{"formula": "GeTiO4", "sg": "I41md", "xc": "DFT-PBE", "average volume per atom [Å³ per atom]": 10.3}